When a neutral missing gallium atom in ordered In1.5Ga0.5O3 (space group Ia-3, no. 206) (Ga-rich) is calculated with r2SCAN, the ΔEf is 9.5 eV.
We ran r2SCAN on a neutral Ti vacancy in FeB-type TiSi (space group Pnma) (Ti-rich) and found that its ΔEf is 3.4 eV.
We ran r2SCAN on a neutral S vacancy in Pd3Bi2S2 (space group C2/m) (S-rich) and found that its ΔEf is 1.6 eV.
When a neutral missing sulfur atom in Sc7SiS5 (space group Cmcm, no. 63) (site 4a at 0 0 0, S-rich) is calculated with r2SCAN, the ΔEf is 4.3 eV.
When a neutral Bi vacancy in Bi7O5F11 (space group C2) (site 2a at 0 0 0, Bi-rich) is calculated with r2SCAN, the ΔEf is 6.0 eV.
When a neutral missing oxygen atom in CrVMoO7 (space group P-1, no. 2) (site 2i at 0.21 0.05 0.6, O-rich) is calculated with r2SCAN+U, the ΔEf is 3.8 eV.
We ran r2SCAN on a neutral missing calcium atom in CaCuSn (space group Imm2, no. 44) (site 2a at 0 0 0, Ca-rich) and found that its ΔEf is 2.6 eV.
We ran r2SCAN on a neutral Ca vacancy in SrCa6Ir (space group C2/c) (site 8f at 0.15 0.07 0.54, Ca-rich) (remark: ends as Sr on Ca's site beside a vacancy of Sr) and found that its ΔEf is 0.9 eV.
When a neutral Co vacancy in CaCo2Ge2 (space group I4/mmm) (Co-rich) is calculated with r2SCAN, the ΔEf is 0.8 eV.
When a neutral missing palladium atom in Pd7Se4 (space group P21212, no. 18) (site 2a at 0 0 0.18, Pd-rich) is calculated with r2SCAN, the ΔEf is 0.4 eV.
When a neutral missing indium atom in Zr2Cu2In (space group P42/mnm, no. 136) (In-rich) is calculated with r2SCAN (remark: ends as Cu on In's site beside a vacancy of Cu), the ΔEf is 2.7 eV.
When a neutral missing silicon atom in silicon dicarbodiimide (Si(CN2)2) (space group Pn-3m, no. 224) (Si-rich) is calculated with r2SCAN, the ΔEf is 8.1 eV.
We ran r2SCAN on a neutral missing vanadium atom in pentavanadium octasulfide (V5S8) (space group C2/m, no. 12) (site 2a at 0 0 0, V-rich) and found that its ΔEf is 3.5 eV.
We ran r2SCAN on a neutral missing potassium atom in KSc2F7 (space group Cmmm, no. 65) (K-rich) and found that its ΔEf is 7.7 eV.
When a neutral missing scandium atom in Sc5Sb3S (space group P63/mcm, no. 193) (site 4d at 1/3 2/3 0, Sc-rich) is calculated with r2SCAN, the ΔEf is 1.3 eV.
When a neutral missing neodymium atom in NdZn11 (space group I41/amd, no. 141) (Nd-rich) is calculated with r2SCAN, the ΔEf is 3.4 eV.
When a neutral missing copper atom in HfCuGe (space group I4/mmm, no. 139) (Cu-rich) is calculated with r2SCAN, the ΔEf is 1.2 eV.
When a neutral missing lanthanum atom in LaNiIn4 (space group Cmcm, no. 63) (La-rich) is calculated with r2SCAN, the ΔEf is 3.0 eV.
We ran r2SCAN+U on a neutral F vacancy in CrF3 (space group R-3c) (F-rich) and found that its ΔEf is 5.5 eV.
We ran r2SCAN on a neutral O vacancy in RbLaO2 (space group R-3m) (O-rich) and found that its ΔEf is 6.8 eV.
We ran r2SCAN on a neutral missing nickel atom in τ-Ni20AlB14 (site 48h at 0 0.17 0.17, Ni-rich) and found that its ΔEf is 1.2 eV.
We ran r2SCAN on a neutral missing nickel atom in orthorhombic nickel monosilicide (space group Pnma, no. 62) (Ni-rich) and found that its ΔEf is 2.1 eV.
We ran r2SCAN on a neutral missing bismuth atom in Ca2BiO2(AsO4) (space group Cmc21, no. 36) (Bi-rich) and found that its ΔEf is 6.6 eV.
When a neutral missing copper atom in chalcopyrite copper aluminum diselenide (Cu-rich) is calculated with r2SCAN, the ΔEf is 0.2 eV.